Q: What does r2SCAN give for LuYO3 (C2)?
A: The most intense Raman peak is 383 cm^-1, the strongest Raman peak area as % of total spectral area is 21, the Raman scattering efficiency of the most intense mode is 37 ×10⁻⁹ per cm per sr, the total Raman scattering efficiency is 180 ×10⁻⁹ per cm per sr and the ⟨ε∞⟩ is 3.81.

Q: What does r2SCAN+rVV10 and r2SCAN give for WSe2 (P-6m2)?
A: The most intense Raman peak is 253 cm^-1, the strongest Raman peak area as % of total spectral area is 63, the Raman scattering efficiency of the most intense mode is 1200 ×10⁻⁹ per cm per sr, the total Raman scattering efficiency is 2000 ×10⁻⁹ per cm per sr and the ⟨ε∞⟩ is 10.23.

Q: What does r2SCAN give for Ta2Pt3S8 (Pbam)?
A: The most intense Raman peak is 283 cm^-1, the strongest Raman peak area as % of total spectral area is 21, the Raman scattering efficiency of the most intense mode is 8400 ×10⁻⁹ per cm per sr, the total Raman scattering efficiency is 39000 ×10⁻⁹ per cm per sr and the ⟨ε∞⟩ is 10.28.

Task: estimate the r2SCAN result for half-Heusler TiIrSb.
Answer: most intense Raman peak 229 cm^-1, strongest Raman peak area as % of total spectral area 94, Raman scattering efficiency of the most intense mode 5400 ×10⁻⁹ per cm per sr, total Raman scattering efficiency 5700 ×10⁻⁹ per cm per sr and ⟨ε∞⟩ 16.21

Q: What does r2SCAN give for Li2CuSb (F-43m)?
A: The most intense Raman peak is 360 cm^-1, the strongest Raman peak area as % of total spectral area is 50, the Raman scattering efficiency of the most intense mode is 4100 ×10⁻⁹ per cm per sr, the total Raman scattering efficiency is 8200 ×10⁻⁹ per cm per sr and the ⟨ε∞⟩ is 14.66.

Q: What does r2SCAN+rVV10 and r2SCAN give for MgSb2S4 (C2/m)?
A: The most intense Raman peak is 58 cm^-1, the strongest Raman peak area as % of total spectral area is 26, the Raman scattering efficiency of the most intense mode is 4500 ×10⁻⁹ per cm per sr, the total Raman scattering efficiency is 17000 ×10⁻⁹ per cm per sr and the ⟨ε∞⟩ is 6.54.

Task: estimate the r2SCAN result for Y3Bi5O12 (I-43m).
Answer: most intense Raman peak 577 cm^-1, strongest Raman peak area as % of total spectral area 21, Raman scattering efficiency of the most intense mode 490 ×10⁻⁹ per cm per sr, total Raman scattering efficiency 2300 ×10⁻⁹ per cm per sr and ⟨ε∞⟩ 4.86

Task: estimate the r2SCAN result for CuBSe2 (Pna2_1).
Answer: most intense Raman peak 237 cm^-1, strongest Raman peak area as % of total spectral area 12, Raman scattering efficiency of the most intense mode 360 ×10⁻⁹ per cm per sr, total Raman scattering efficiency 3100 ×10⁻⁹ per cm per sr and ⟨ε∞⟩ 8.64

Task: estimate the r2SCAN result for CsNb(PO4)2 (C2/m).
Answer: most intense Raman peak 1281 cm^-1, strongest Raman peak area as % of total spectral area 27, Raman scattering efficiency of the most intense mode 190 ×10⁻⁹ per cm per sr, total Raman scattering efficiency 700 ×10⁻⁹ per cm per sr and ⟨ε∞⟩ 2.98

Task: estimate the r2SCAN result for LiLa4AuO8 (Cmmm).
Answer: most intense Raman peak 612 cm^-1, strongest Raman peak area as % of total spectral area 34, Raman scattering efficiency of the most intense mode 320 ×10⁻⁹ per cm per sr, total Raman scattering efficiency 940 ×10⁻⁹ per cm per sr and ⟨ε∞⟩ 4.50

Task: estimate the r2SCAN+rVV10 and r2SCAN result for SbF5 (C2/c).
Answer: most intense Raman peak 665 cm^-1, strongest Raman peak area as % of total spectral area 63, Raman scattering efficiency of the most intense mode 110 ×10⁻⁹ per cm per sr, total Raman scattering efficiency 180 ×10⁻⁹ per cm per sr and ⟨ε∞⟩ 2.18

Task: estimate the r2SCAN result for Cs2CdV2O6Cl2 (Cm).
Answer: most intense Raman peak 950 cm^-1, strongest Raman peak area as % of total spectral area 23, Raman scattering efficiency of the most intense mode 120 ×10⁻⁹ per cm per sr, total Raman scattering efficiency 490 ×10⁻⁹ per cm per sr and ⟨ε∞⟩ 3.19